Calculated properties

gaseous SrF (name: strontium monofluoride) was studied in binary-encounter-Bethe (BEB) theory on Hartree-Fock orbitals with an ωB97M-V threshold (remark: this method missed its lab check), where its peak electron-impact TICS equals 5.87 Å². Within ωB97M-V//r2SCAN+rVV10, the etch step *OH + *OH → *O + H2O(g) (H2O forming from OH and a neighbouring OH; once the site has reacted with 2 HBr) on clean NiO(100) (1.38 nm² supercell) (remark: not checked against measurements; includes a rearrangement after desorption; no Hubbard U; other bonds change too) is found to have an E_des of the gaseous product of -0.20 eV. Within r2SCAN+rVV10, a loss peak (mostly the O-H stretch of OH bonded to Hf; the higher in wavenumber of 2 such) in the infrared difference spectrum (after less before, reacting groups only, field normal to the surface, 20 cm-1 line width) of the step Hf-O-H* + Ti(OMe)4 → Hf-O-Ti(OMe)3* + MeOH (earlier: HfCl4 binds at O-H and loses Cl as HCl, then H2O replaces the grafted group's Cl with OH, releasing HCl (three times)) on hydroxylated α-cristobalite SiO₂(101) (single silanols, 4.9 OH/nm²) (1.6 nm² surface cell) (remark: not checked against measurements; the product may have lower forms) is found to have a per-cell reduction in infrared intensity I_IR, from peak height as a single-line equivalent of 100 km/mol. Within rev-vdW-DF2, the band of the Ge-B stretch of BH2 bonded to Ge and Si (mixed with the Si-B stretch of BH2 bonded to Ge and Si; one mode per cell) at the reacting site after the step B2H6(g) → BH3* + BH3(g) (at the two atoms of one dimer (bare Si and bare Ge)) on H/Si(001)-(2×1) (fully covered apart from the reacting sites) (2.4 nm² surface cell) (remark: the product may have lower forms) is found to have an ω_harm of 482 cm^-1. Within PBEsol, N interface diffusion at the Mo(110) ∥ Ru(0001) CSL interface (heterointerface cell of 15:16 surface cells at 24.7°, Ru lattice strained to fit by 3% and 0.9%) (remark: the same calculation in r2SCAN missed its lab check; an idealized interface) is found to have an interstitial N E_m ∥ [-111] of 1.30 eV and an interstitial N E_m ∥ [1-12] of 1.30 eV. OH* on Cl-precovered Ir(111), 7.8 Cl nm⁻² (supercell area of 1.03 nm²) was studied in rev-vdW-DF2 (remark: the layer rearranges into a higher form than its reference, and a lower one may exist; the search may have missed a lower arrangement of the layer), where its net QTAIM charge on the adsorbate equals -0.33 e, its work function shift upon adsorption equals -0.04 eV and its ω_max of the adsorbate (harmonic) equals 3311 cm^-1. Within transition-state theory on r2SCAN-D4//PBE0-D3(BJ), the gas-phase reaction Ir(Me-amd)3 + H2O → Ir(OH)(Me-amd)2 + HMe-amd (Me-amd: N,N'-dimethylacetamidinato) (remark: not checked against measurements; the saddle lies below the separated products; the barrier from the reactants' complex may be much higher) is found to have a log10 of the rate per molecule in s⁻¹ at a co-reactant partial pressure of 100 Pa and 200 °C of -3.9, a log10 of the rate per molecule in s⁻¹ at a co-reactant partial pressure of 100 Pa and 300 °C of -2.9 and a log10 of the rate per molecule in s⁻¹ at a co-reactant partial pressure of 100 Pa and 400 °C of -2.1. Within r2SCAN+rVV10//rev-vdW-DF2, CH3F adsorbed on Al/Ru-terminated RuAl(110) (remark: the same calculation in rev-vdW-DF2 missed its lab check on binding energies; the slab's lower magnetic state isn't used) is found to have an adsorption Gibbs free energy ΔG_ads(T, p) at T = 200 °C and p = 10 Pa, harmonic approximation of 0.64 eV, an adsorption Gibbs free energy ΔG_ads(T, p) at T = 300 °C and p = 10 Pa, harmonic approximation of 0.84 eV and an adsorption Gibbs free energy ΔG_ads(T, p) at T = 400 °C and p = 10 Pa, harmonic approximation of 1.03 eV. a parallel bilayer of CdI2-type ZnBr2 in AbC AbC stacking (sites lettered from the bottom, anions in capitals) was studied in r2SCAN+rVV10 (remark: not checked against measurements), where its valence band edge position E_V relative to E_vac above the slab (at 0.24 of the path from Γ to M) equals -7.320 eV, its wavefunction weight on layer 1 from the bottom at the valence band edge E_v equals 50 %, its wavefunction weight on layer 2 from the bottom at the valence band edge E_v equals 50 %, its E_CBM at M w.r.t. the vacuum above the top surface equals -3.345 eV, its fraction of the CBM state localized on layer 1 from the bottom equals 50 % and its fraction of the CBM state localized on layer 2 from the bottom equals 50 %. Within rev-vdW-DF2, the decomposition of surface-bound (CH₃)₃CNH₂ to surface-bound CH₃C(CH₂)(CH₃)NH₂ and H on Rh(111) with 3.0 coadsorbed CH₂CHCH₂ per nm² (supercell area of 1.01 nm²) (remark: this method missed its lab check on clean surfaces' barriers; any barrier to entering the layer is left out) is found to have an apparent activation barrier, referenced to the gas-phase reactant of 0.13 eV. the aqueous cleavage of the Ga-O bond of Ga(OH)2(H2O)-OSn(OH)3 (a cluster model of an oxide of In, Ga, Zn or Sn, such as IGZO or ITO) by water (hydrolysis pathway, in pure water, 3 extra water molecules treated explicitly) was studied in LC-ωPBE-D3(BJ)/SMD//B3LYP-D4 (remark: this method missed its lab check; includes the metal's uptake of water; the metal may hold too few waters; forms with a further bridge, which can be much lower, were left out), where its G_rel of the reactant complex (RC) at 25 °C, with the infinitely separated reactants set to zero equals -65.9 kJ mol⁻¹, its activation free energy ΔG‡ for breaking the Ga-O bond at 25 °C (referenced to infinitely separated reactants) equals -35.8 kJ mol⁻¹ and its Gibbs free energy of the product complex relative to the separated reactants at 25 °C equals -55.0 kJ mol⁻¹. A Ga atom (neighbours O at 1.88, 1.93, 1.93 and 1.94 Å; H at 1.68 Å; nearest metal Ga at 3.05 Å; 1.68 Å from the defect) at an O vacancy holding one H (charge -1; as H on metal; the missing O was bonded to 1 In, 2 Ga and 1 Zn; nearest metals Zn at 1.9 Å, Ga at 1.9 Å, In at 2.5 Å, Ga at 2.9 Å and Ga at 3.1 Å) in a-InGaZnO₄ was studied in HSE06 ΔSCF on r2SCAN geometries (remark: not checked against measurements; a learned potential made the glass; it may ionize in a larger cell; metals trap two of the electrons, and in HSE06 such forms are almost never as stable as charge +1; includes a lasting rearrangement of the glass; without the cell's charged background, about 0.2 eV higher per unit of positive charge), where its Ga 2p core-level shift (CLS) from the mean Ga binding energy in the pristine film equals 0.11 eV. Within r2SCAN, a Ga atom (bonded to 4 O; 3.53 Å from the defect) at interstitial H (charge -1; as H on metal; nearest metals In at 1.8 Å, Ga at 2.5 Å, Ga at 2.7 Å, Ga at 2.9 Å and Ga at 3.0 Å) in In-Ga-O in the amorphous phase (In:Ga at. ratio 1:5) (remark: not checked against measurements; a learned potential made the glass; usually not the lowest form at this charge; without the cell's charged background, about 0.2 eV higher per unit of positive charge; with the core hole its sign may differ) is found to have an initial-state ΔBE(Ga 1s) vs. the Ga mean in the defect-free film of -0.06 eV and a Ga 1s binding energy shift without final-state effects, relative to the same atom in the absence of the defect of 0.44 eV. an O vacancy with added 2 H near the interface of amorphous SiO2 on β-Ga2O3(-201) (1.0 Å into the β-Ga2O3 from interface 1) was studied in HSE06 (remark: one site in one model; the passivant doesn't stay bonded at the defect), where its total spin magnetization in charge state +4 equals 0.00 μ_B. An oxygen–carbon defect pair (O_N–C_N) in w-AlN (charge 0, Cs symmetry, atom: the defect's C, with 4 Al as neighbours) was studied in HSE06 at r2SCAN's lattice, where its highest single-atom vibrational wavenumber with all other atoms frozen equals 787 cm^-1. The reaction La-O + CH3OH → La-OCH3 + H-O of one molecule with one La-O bond in LaAlO₃ (amorphous) (for one 2.33 Å bond chosen as representative, with 7 O around the La under attack and 1 Al plus 2 La around the leaving O, at 98° and 131° to the bond) was studied in transition-state theory on r2SCAN+rVV10 (remark: not checked against measurements; a learned potential made the glass; other bonds change too; the search is unsure in glasses with a metal; the attacked bond doesn't fully break; includes a lasting rearrangement of the glass; a higher saddle may lie on the way; no tunnelling or back reaction), where its log₁₀ k_eff (effective rate per bond in s⁻¹, equilibrium with 1 bar gas, 400 °C) equals -11.1 and its log₁₀ k_eff (effective rate per bond in s⁻¹, equilibrium with 1 bar gas, 900 °C) equals -5.2. Within r2SCAN, vacancy-mediated calcium diffusion in RuSi (Pm-3m, cubic) (substituting for Ru, as a complex with a vacant Ru site) (remark: not checked against measurements; may not be converged with the cell's size) is found to have a solute–vacancy binding energy (positive = attractive) of 0.48 eV. An O atom (bonded to 2 In and 1 Ga; 3.55 Å from the defect) at an O vacancy (charge +2; the missing O was bonded to 1 In and 3 Ga; nearest metals Ga at 2.2 Å, Ga at 2.3 Å, Ga at 2.3 Å, In at 2.7 Å and Ga at 3.0 Å) in In-Ga-O in the amorphous phase (In:Ga at. ratio 1:1) was studied in HSE06 on r2SCAN geometries (remark: such values missed their lab check; a learned potential made the glass), where its C_Q (e²qQ/h) of ¹⁷O equals 5.76 MHz. A sulfur–carbon defect pair (S_C–C_Si) in 4H-CSi (4H polytype, charge +1, Cs symmetry, local vibrational mode: the only one, mostly of atoms other than the defect's C, in a phonon gap) was studied in HSE06 at r2SCAN's lattice (remark: its lab check passed, but had no case like this), where its harmonic vibrational wavenumber equals 702 cm^-1. gaseous Nb(OEt)3 (name: triethoxoniobium) was studied in G0W0@ωB97X-D3(BJ)//ωB97X-D3(BJ) (remark: not checked against measurements), where its BE of occupied level 13 (levels counted from the highest, degeneracies grouped) equals 20.3 eV, its BE of occupied level 14 (levels counted from the highest, degeneracies grouped) equals 23.9 eV and its BE of occupied level 15 (levels counted from the highest, degeneracies grouped) equals 30.1 eV. Within B3LYP-D4/C-PCM, the attack of OH⁻ on SiF₃-OGa(OH)₂(H₂O) (a cluster representing gallium silicate) that breaks the Si–O bond in water (extra explicit waters: 3, etchant: 1 M, mechanism: associative) (remark: this method missed its lab check; the vibrations don't confirm a saddle; the metal has fewer neighbors than in many solids, so may react far more easily than its film; the metal may hold too few waters; forms with a further bridge, which can be much lower, were left out) is found to have a free energy difference at 25 °C between the two points that fix the ωB97M-V barrier (upper minus lower) of 36.4 kJ mol⁻¹. a CuInP2S6-type monolayer of AgAlP2Se6 (relaxed from a polar start, dipole pointing up) was studied in LDA (remark: not checked against measurements; it has no polar well), where its a equals 6.242 Å, its thickness between the outermost atomic planes equals 3.37 Å and its ΔV (vacuum above minus vacuum below) equals 0.000 V. Within HSE06 on r2SCAN geometries, Mo_Ge-doped rutile-type GeO₂ (P42/mnm) at 4.17% Ge-site occupancy (1.5×10^21 cm^-3) (neutral dopants in a periodic supercell, undoped r2SCAN lattice parameters, without SOC) (remark: not checked against measurements) is found to have an electron–dopant scattering potential (rms matrix element × cell volume) for states 0.73 Å⁻¹ apart and 1.54 eV from the band edge of 40 eV Å³. Within HISS, V_O with added S near the a-HfO₂/a-In₃GaZn₂O₈ interface (0.5 Å from interface 1 on the amorphous In₃GaZn₂O₈ side) (remark: one site in one model; shallow levels aren't counted; includes a wider rearrangement of the stack; a more oxidized form may be more stable; a charge that is stable in HSE06 wasn't tried in r2SCAN) is found to have a q(E_F = E_VBM), a-In₃GaZn₂O₈ of 6 e.